DFT results

Compound & Symmetry & System & Functional & Remark & Result \\
\hline
amorphous SiO2 with 4.1 OH per nm² & - & etch step (*O)3SiF + HF(g) + iPrOH(g) → (*O)2SiF2 + *OH + CH3(CH(CH3)(OH))(g) (HF breaking the Si-O back bond, with iPrOH as the proton's relay), at the Si that starts bonded to F at 1.58, O at 1.60, O at 1.61 and O at 1.63 Å, whose 1.61 Å bond breaks, 1.45 nm² cell & rev-vdW-DF2//r²SCAN+rVV10 & not checked against measurements; one patch of a glass that a learned potential made; one site of one small amorphous model; the reference surface relaxed to a lower form; the surface is metastable, as it has a lower form & energy change on co-adsorbing the two unreacted molecules (negative means bound) -1.45 eV \\
amorphous mixed oxide of indium, gallium and zinc in the atomic proportions 1:3:2 & - & Ga atom (with a share of the trapped electrons; neighbours O at 1.82, 1.86 and 2.05 Å; nearest metal In at 2.57 Å; 2.34 Å from the defect) at interstitial H (charge -1; as a hydroxyl; nearest metals Ga at 2.3 Å, Zn at 2.4 Å, Zn at 2.7 Å, In at 2.8 Å and Ga at 2.8 Å) & DFT (r2SCAN) & a learned potential made the glass; metals trap two of the electrons, and in HSE06 such forms are almost never as stable as charge +1; includes a lasting rearrangement of the glass & sphere-projected s population difference for the same atom (defective minus defect-free) 0.11 \\
restructured bare (001) surface of monoclinic ZrO$_2$ following uptake of 8.4 HF per nm² & - & 1.07 nm² supercell & rev-vdW-DF2//r²SCAN+rVV10 & a rebuilt layer, which a real surface needn't reach & surface-modification-induced change in vacuum level relative to the electrostatic potential at the slab center -0.33 eV \\
reaction Al(C2H5)2(Cp)* → Al(C2H5)(Cp)* + C2H5* on Al-terminated NiAl(100) & - & - & harmonic transition-state theory on RPBE//rev-vdW-DF2 & an adsorbate's ring lies on the surface, and has nearly left its metal & log10(k$_f$/s⁻¹) at 200 °C 8.5; log10(k$_f$/s⁻¹) at 300 °C 9.2; log10(k$_f$/s⁻¹) at 400 °C 9.8; log10 of the reverse rate constant in s⁻¹ at 300 °C, per site at unit coverages 3.9 \\
4H-silicon carbide & - & (V$_{\mathrm{Si}}$–F$_{\mathrm{i}}$) defect complex, ground-state structure at each charge state q & hybrid DFT (HSE06) & not checked against measurements & minimum eigenvalue of the elastic dipole tensor P(q = -2), electron chemical potential at the VBM (positive for a defect that expands the host) 8.1 eV; intermediate principal value of the elastic dipole tensor (positive = expansive) for charge state -2, Fermi level at the VBM 10.7 eV; largest principal value of the elastic dipole tensor in charge state -2 with the Fermi level at the VBM (positive for lattice expansion) 20.1 eV \\
clean (100) surface of germanium with p(2×2) ordering of buckled dimers & - & surface Ge atom (bonded to 3 Ge, and to S of the adsorbate; 0.6 Å below the adsorbate-free surface's top heavy atom) beside intact adsorbed BuSH, coverage 0.78 × 10¹⁴ cm⁻² & r²SCAN+rVV10 & - & minimum bond distance r$_{min}$(Ge–Ge) 2.47 Å; length of the longest germanium–germanium bond 2.58 Å; length of the Ge-S bond to the adsorbed species 2.47 Å \\
amorphous mixed oxide of indium, gallium and zinc in the atomic proportions 1:2:1 & - & O atom (bonded to 2 Ga and 1 Zn; 3.45 Å from the defect) at an O vacancy holding two H (charge 0; as two H on metals; the missing O was bonded to 2 Ga and 1 Zn; nearest metals Ga at 1.7 Å, Zn at 2.6 Å, Ga at 2.6 Å, Ga at 3.1 Å and Ga at 3.1 Å) & DFT (r2SCAN) & not checked against measurements; a learned potential made the glass; includes a lasting rearrangement of the glass; with the core hole its sign may differ & initial-state oxygen 1s core-electron binding energy minus its mean value in the film without defects 0.34 eV; initial-state O 1s core-level shift (CLS) from the same atom's binding energy in the pristine structure 0.08 eV \\
C_O defect near the interface between amorphous HfO$_2$ and the amorphous In$_2$O$_3$ beneath it & - & distance from interface 1 into the amorphous In$_2$O$_3$: 6.4 Å & DFT (r2SCAN) & one site in one model; a metastable level in HSE06; the glass itself may hold the carrier; includes a wider rearrangement of the stack; an unsure charge correction; the same calculation in HSE06 missed its lab check & (+5/+4) charge transition level above the a-In$_2$O$_3$ VBM 0.66 eV \\
the gas-phase ligand exchange Cu(acac)2 + SiH(CH3)3 → CuH(acac) + Si(CH3)3(OC(CH3)(CHC(CH3)(O))) & - & acac: acetylacetonate & transition-state theory with Eckart tunneling on PBE0-D3(BJ)//ωB97X-D3(BJ) & not checked against measurements & log10 k$_{HPL}$ at 100 °C (k in cm³/molecule/s) -28.4; log10 k$_{HPL}$ at 200 °C (k in cm³/molecule/s) -25.7; log10 k$_{HPL}$ at 300 °C (k in cm³/molecule/s) -23.8; log10 k$_{HPL}$ at 400 °C (k in cm³/molecule/s) -22.5 \\
the aqueous cleavage of the Si-Br bond of Si(SiH3)3-Br (a cluster model of silicon after a halogen's etch) by OH⁻ & - & 6 further explicit waters, etchant at 1 mol/L, direct path with no adduct & ωB97M-V/SMD//B3LYP-D4 & this method missed its lab check; no saddle was found, so a constrained structure stands in for it & ΔE$_{el}$ of the TS relative to the separated reactants, concerted Si-O formation, Si-Br breaking and 2 H transfers -24.0 kJ mol⁻¹ \\
Ba-alloyed rock-salt CaO containing 1 Ba in place of Ca per 16 formula units & - & stress-free, space group Im-3m & HSE06 on r²SCAN+rVV10 geometries & not checked against measurements & theoretical band gap E$_g$ 4.97 eV \\
Ga DB (N_3 back-bonds) with added Cl, SiO$_2$ on polar Al$_{0.25}$Ga$_{0.75}$N, near-interface & - & 0.6 Å deep in Al$_{0.25}$Ga$_{0.75}$N, measured from interface 1, its cation face (0001) adjoining SiO$_2$ & TASK & one site in one model; one charge is only metastable; a lower structure may be missing; the passivant also bonds to other atoms; the passivant doesn't stay bonded at the defect; the defect moves or rebonds away from this site; a nearby site is lower; a lower state of another sort isn't counted; the same calculation in HSE06 missed its lab check & E(0/-1) − E$_V$, with E$_V$ of Al$_{0.25}$Ga$_{0.75}$N 3.86 eV; E(0/-2) − E$_V$, with E$_V$ of Al$_{0.25}$Ga$_{0.75}$N 3.76 eV \\
θ-alumina & - & (Hf$_{\mathrm{Al}}$–Mg$_{\mathrm{Al}}$) defect complex, charge -1, spin 1/2, on the Al site with 6 O at a mean 1.93 Å and the Al site with 6 O at a mean 1.93 Å, about C1 symmetry, nucleus: Hf with 6 O at 2.05 to 2.26 Å, part of the defect and with the most spin & r²SCAN on HSE06 geometries & hardly checked against measurements for such a metal; the orbital term is left out, and may be large; the isotropic part lacks core polarization & ¹⁷⁷Hf Fermi contact hyperfine interaction 209 MHz; ¹⁷⁷Hf anisotropic hyperfine parameter b (A∥ = a + 2b) -8.84 MHz \\
amorphous HfO$_2$ with 6.7 F per nm², with adsorbed Cl$_2$ & - & molecular adsorption, coverage 0.84 nm⁻² & r²SCAN+rVV10 & one small patch, and a learned potential made the glass; the surface is metastable, as it has a lower form & deformation energy of the surface 0.05 eV; energy cost of distorting the adsorbate from its free geometry to its adsorbed geometry 0.01 eV; ΔE$_{int}$ of the deformed adsorbate and slab -0.73 eV; non-local van der Waals contribution to the adsorption energy -0.30 eV; ΔZPE of adsorption 0.02 eV; largest harmonic wavenumber of the adsorbed species 472 1/cm \\
gas-phase dissociative ionization e⁻ + NbCl5(NHMe2) → NbCl4(NHMe2) + Cl⁺ + 2 e⁻ & - & - & ωB97M-V//ωB97X-D3(BJ) & not checked against measurements & thermodynamic energy threshold E$_{thr}$ at 0 K 15.71 eV \\
Al$_2$Sc & Fd$\bar{3}$m & free-standing 1.09 nm thick (111) film, conduction along [10$\bar{1}$] at 300 K, partitioned by atomic-sphere projection weights, slab of 9 atomic layers cleaved to leave Al 1.64 Å above the underlying Sc plane on each face & DFT (r2SCAN) & - & relative contribution of atomic layer 1 from the top (aluminum) to the ballistic conductance 7.3 %; relative contribution of atomic layer 2 from the top (scandium) to the ballistic conductance 17.7 %; relative contribution of atomic layer 3 from the top (aluminum) to the ballistic conductance 1.9 %; relative contribution of atomic layer 4 from the top (scandium) to the ballistic conductance 20.9 %; relative contribution of atomic layer 5 from the top (aluminum) to the ballistic conductance 4.5 % \\
HCl/IrSi(011) (b < a < c setting, Si-terminated) with 10.2 P/nm² preadsorbed & - & supercell area of 1.57 nm² & rev-vdW-DF2 & this method missed its lab check on clean surfaces & chemisorption or physisorption energy (negative if bound) -0.26 eV; shift in adsorption energy vs. the clean surface (positive if weaker) 0.08 eV \\
amorphous mixed oxide of indium, gallium and zinc in the atomic proportions 1:3:6 & - & O atom (neighbours Zn at 1.93 Å (which has 4 O), Zn at 2.03 Å (3 O), Zn at 2.03 Å (4 O), Zn at 2.08 Å (5 O); 3.26 Å from the defect) at an O vacancy holding one H (charge -1; as H on metal; the missing O was bonded to 1 In, 1 Ga and 2 Zn; nearest metals Zn at 1.6 Å, Zn at 1.8 Å, Ga at 2.2 Å, In at 2.3 Å and Zn at 2.6 Å) & LAK on r²SCAN geometries & such values missed their lab check; a learned potential made the glass; it may ionize in a larger cell; metals trap two of the electrons, and in HSE06 such forms are almost never as stable as charge +1 & electric quadrupole coupling constant C_Q of the O-17 nucleus 3.09 MHz; EFG tensor asymmetry 0.53 \\
initially bare InP(110), after adsorbing 2.0 O per nm² & - & removal of one surface atom as PO(g), 1.47 nm² cell & r²SCAN+rVV10 & not checked against measurements; a rebuilt layer, which a real surface needn't reach; an upper bound & minimum removal energy over the sites sampled, any ligands coming from the surface 5.27 eV \\
solution-phase equilibrium [Mn(C$_2$HO$_4$)(H$_2$O)$_4$]⁺ ⇄ [Mn(C$_2$O$_4$)(H$_2$O)$_4$] + H⁺ (solvent: water) & - & ligand, in any protonation state: oxalate & r²SCAN-D4/SMD//B3LYP-D4 with 12 explicit outer waters & the same calculation in ωB97M-V/SMD missed its lab check; the method's mean absolute error on like measurements is 2.6 log units & acid dissociation exponent at 25 °C -2.4 \\
gaseous Ru(NH2)2Cl2(CO)2 & - & - & PBE0-D3(BJ)//ωB97X-D3(BJ) & - & E$_T$ − E$_S$ 40.6 kJ mol⁻¹ \\
bare Ir(111) & - & C atom (bonded to 2 H, N and C; one of 4 alike) of intact adsorbed Hf(NEtMe)4, coverage 0.63 per nm² & r²SCAN ΔSCF on r²SCAN+rVV10 geometries & not checked against measurements & initial-state part of the C 1s shift (relative to C bonded to 2 H, N and C in gaseous Hf(NEtMe)4, after adding the adsorbate-free surface's work function) 1.66 eV \\
gas-phase dissociative ionization e⁻ + YCl2(NHtBu) → YCl(NHtBu) + Cl⁺ + 2 e⁻ & - & - & ωB97M-V//ωB97X-D3(BJ) & not checked against measurements & thermodynamic energy threshold E$_{thr}$ at 0 K 18.44 eV \\
AlN(10$\bar{1}$0) surface with one NH$_2$ bonded to each topmost Al atom and one H to each topmost N atom & - & reaction N-AlMeCl* + NH2 → N-AlCl(NH2)* + Me (ligand's substitution by a radical; following N-H* + AlMe2Cl → N-AlMeCl* + CH4; the grafted Al is bonded to one N and one NH2 of the surface), cell area 0.93 nm² & r²SCAN+rVV10 & no other adsorption site was searched & ZPE(adsorbed pre-reaction complex) − ZPE(separated reactants) 0.03 eV \\
SiHI$_2$ on Si-terminated C54 TiSi$_2$(111) with preadsorbed CH$_3$ (10.3 nm⁻²) & - & supercell area of 1.36 nm² & rev-vdW-DF2 & the surface itself rearranges; includes a transfer of charge that depends on the cell, and is probably overstated; the layer has a lower arrangement that the search missed; may include a further rebuilding of the surface & net Bader charge of the adsorbate -0.53 e; ΔΦ$_{ads}$ 1.52 eV; highest-frequency harmonic mode of the adsorbate 1991 1/cm \\
near-interface As vacancy in Al$_2$O$_3$/In$_{0.5}$Ga$_{0.5}$As(110) & - & site 5.0 Å inside In$_{0.5}$Ga$_{0.5}$As from interface 1, where the upper (110) face of In$_{0.5}$Ga$_{0.5}$As meets Al$_2$O$_3$, with 2 Ga and 2 In nearest neighbours & hybrid DFT (HSE06) & one site in one model; one charge is only metastable; includes a wider rearrangement of the stack; not converged with the cell's size; this method missed its lab check & (-1/-3) charge transition level above the a-Al$_2$O$_3$ VBM 5.04 eV; (-1/-3) charge transition level below the CBM of amorphous Al$_2$O$_3$ 0.40 eV; E(-2/-3) − E$_V$, with E$_V$ of In$_{0.5}$Ga$_{0.5}$As 0.88 eV; energy from the -2/-3 defect transition level up to the In$_{0.5}$Ga$_{0.5}$As CBM -0.36 eV; (-2/-3) charge transition level above the a-Al$_2$O$_3$ VBM 4.93 eV; (-2/-3) charge transition level below the CBM of amorphous Al$_2$O$_3$ 0.51 eV \\
amorphous mixed oxide of indium, gallium and zinc in the atomic proportions 1:1:2 & - & O atom (bonded to 2 In and 2 Zn; 3.03 Å from the defect) at an O vacancy (charge +2; the missing O was bonded to 2 In and 2 Zn; nearest metals Zn at 1.8 Å, In at 2.3 Å, In at 2.3 Å, Zn at 2.8 Å and Ga at 3.3 Å) & DFT (r2SCAN) & not checked against measurements; a learned potential made the glass; without the cell's charged background, about 0.2 eV higher per unit of positive charge; with the core hole its sign may differ & initial-state oxygen 1s core-electron binding energy minus its mean value in the film without defects 0.12 eV; initial-state O 1s core-level shift (CLS) from the same atom's binding energy in the pristine structure 0.05 eV \\
Si–O bond cleavage in the low-k organosilicate cluster model Si(CH$_3$)$_2$(OH)–OSiH$_3$ by HF with HCl in aqueous solution & - & 3 additional explicit water molecules, 1 M preassociated etchant, associative pathway & PBE0-D3(BJ)/SMD//B3LYP-D4 & this method missed its lab check & ΔG(separated reactants → reactant complex) at 25 °C 13.3 kJ mol⁻¹; relative Gibbs energy of TS1 (Si-F bond forming and H transfer, 25 °C, separated reactants taken as zero) 70.8 kJ mol⁻¹; ΔG for forming the first intermediate, an adduct, from the separate reactants at 25 °C 63.2 kJ mol⁻¹; ΔG(separated reactants → TS2) at 25 °C (H transfer) 69.3 kJ mol⁻¹; G(INT2, adduct) − G(separated reactants) at 25 °C 65.2 kJ mol⁻¹; Gibbs free energy of the product complex relative to the separated reactants at 25 °C -0.8 kJ mol⁻¹ \\
amorphous InGaZnO$_4$ slab bearing 6.9 OH per square nanometer of surface & - & band of the Mo-O stretch of O bonded to Mo (the higher in wavenumber of 2 such; one mode per cell) at the reacting site after the step O-H* + O-MoO2Cl* → (O)2MoO2* + HCl (earlier: MoO2Cl2 binds at O-H and loses Cl as HCl), 1.2 nm² surface cell & rev-vdW-DF2 & one small patch, and a learned potential made the glass; the product may have lower forms & average interatomic distance in the bonds that stretch 1.704 Å \\
bixbyite scandium oxide & - & diffusion of Sc-site Hf via Sc vacancies, path: the lowest for long-range travel, charge -2 & DFT (PBEsol) & not checked against measurements & ΔP$_{min}$, lowest principal value of the transition-state elastic dipole tensor less the orientational average of the ground-state one (P > 0 for expansion) -16.6 eV; intermediate principal value of the saddle-point elastic dipole tensor relative to the orientation-averaged ground state (positive = expansive) -1.1 eV; largest principal value of the saddle-point elastic dipole tensor relative to the orientationally averaged ground-state dipole tensor (positive for lattice expansion) 4.5 eV \\
Si$_3$N$_4$(0001) (β phase, NH$_2$: 6.0 nm⁻², NH: 6.0 nm⁻²) & - & N atom (in a molecule with no bond to the surface; bonded to 2 C and Si; accepting an H bond from N; one of 2 alike) of intact adsorbed SiH2(NEt2)2, coverage 0.67 × 10¹⁴ cm⁻² & r²SCAN ΔSCF on r²SCAN+rVV10 geometries & its lab check passed, but had no case like this & E$_B$(N 1s) (adsorbate-free surface E$_{vac}$ = 0, calibrated to one experimental line) 402.72 eV; N 1s binding energy shift relative to the substrate peak 2.30 eV; N 1s CLS in the initial-state approximation, relative to the substrate peak 1.62 eV; final-state (screening) contribution to the N 1s binding energy shift from the substrate line 0.68 eV \\
O diffusion along the coincidence interface of Rh(111) with N-terminated wurtzite AlN(000-1) & - & matched at 4:3 surface cells, rotated by 30°, AlN strained by -0.1% and -0.1% & RPBE & the same calculation in r2SCAN missed its lab check; an idealized interface; metastable, as the host can rebuild around the defect & energy of the O interstitial relative to the lowest-energy O configuration there 0.85 eV \\